According to r²SCAN+U+rVV10, CrCdCs₂Cl₆ (I4/mmm, tetragonal) has a distance between the nearest chromium and chlorine atoms of 2.41 Å, a distance between the nearest cadmium and chlorine atoms of 2.51 Å and a distance between the nearest cesium and chlorine atoms of 3.61 Å.
According to r²SCAN, CuPt₄Sr₂P₃ (P-4m2, tetragonal) has a distance between the nearest platinum and phosphorus atoms of 2.37 Å, a distance between the nearest platinum and copper atoms of 2.47 Å and a distance between the nearest strontium and copper atoms of 3.19 Å.
According to r²SCAN+rVV10, PdCs₂H₂ (Pnnm, orthorhombic) has a distance between the nearest palladium and hydrogen atoms of 1.68 Å and a distance between the nearest cesium and hydrogen atoms of 3.03 Å.
According to r²SCAN, Cu₂MgLaGe₂ (P-3m1, trigonal) has a distance between the nearest copper and germanium atoms of 2.47 Å, a distance between the nearest magnesium and copper atoms of 2.72 Å and a distance between the nearest lanthanum and germanium atoms of 3.14 Å.